r2SCAN+rVV10 gives the Zr3Cd (111) surface (Pm-3m, no. 221) a workfunction of 4.2 eV. DFT (r2SCAN) predicts that the (100) surface of Zr2CoAs (P21/m) has a workfunction of 3.9 eV. DFT (r2SCAN) gives the Ag8In3 (001) surface (P21/m, no. 11) a workfunction of 4.1 eV. r2SCAN+rVV10 predicts that the Mg3Ag4In (01-15) surface (R-3m, no. 166) has a workfunction of 4.1 eV. DFT (r2SCAN) predicts that the Zr2GaN (21-30) surface (P63/mmc, no. 194) has a workfunction of 3.1 eV. DFT (r2SCAN) gives the Pd7Ag6 (10-17) surface (R-3m, no. 166) a workfunction of 4.7 eV. r2SCAN+rVV10 predicts that the alpha-Ti (10-10) surface (P63/mmc, no. 194) has a workfunction of 4.0 eV. Experimentally, Ti (P63/mmc) has a work function of 4.2 eV (photoelectric emission). DFT (r2SCAN) predicts that the (001) surface of Zr4AlC2 (Cmcm) has a workfunction of 3.6 eV. DFT (r2SCAN) gives the Ac2InTe (331) surface (Fm-3m, no. 225) a workfunction of 3.2 eV. DFT (r2SCAN) gives the (001) surface of Ho2Ir2Zn (Immm) a workfunction of 2.7 eV. DFT (r2SCAN) gives the Li3Ga2 (10-11) surface (R-3m, no. 166) a workfunction of 3.0 eV. DFT (r2SCAN) predicts that the Hf2CdN (10-11) surface (P63/mmc, no. 194) has a workfunction of 3.9 eV. DFT (r2SCAN) gives the LaIn2 (112) surface (Imma, no. 74) a workfunction of 3.6 eV. r2SCAN+rVV10 gives the Bi2AsTe (11-23) surface (R-3m, no. 166) a workfunction of 4.2 eV. r2SCAN+D4 gives the Bi2SbSe3 (0001) surface (P-3m1, no. 164) a workfunction of 4.9 eV. DFT (r2SCAN) gives the WGe2 (102) surface (Pnma, no. 62) a workfunction of 4.5 eV. DFT (r2SCAN) predicts that the antiperovskite Nd3InN (211) surface (Pm-3m, no. 221) has a workfunction of 2.7 eV. DFT (r2SCAN) gives the (110) surface of Ti3Al2O (P4132) a workfunction of 4.0 eV. DFT (r2SCAN) predicts that the (101) surface of Sc3CoGe2 (Pnma) has a workfunction of 3.2 eV. DFT (r2SCAN) predicts that the Ce3FeC3 (111) surface (Cmcm, no. 63) has a workfunction of 2.3 eV. DFT (r2SCAN) predicts that the (102) surface of Fe5Ni3 (P4/mmm) has a workfunction of 4.4 eV. DFT (r2SCAN) gives the Mg2Rh3Sn (100) surface (Cmmm, no. 65) a workfunction of 4.4 eV. DFT (r2SCAN) gives the (111) surface of ThHfNb2C4 (P2/m) a workfunction of 2.8 eV. r2SCAN+rVV10 predicts that the RhAu4 (121) surface (I4/m, no. 87) has a workfunction of 5.3 eV.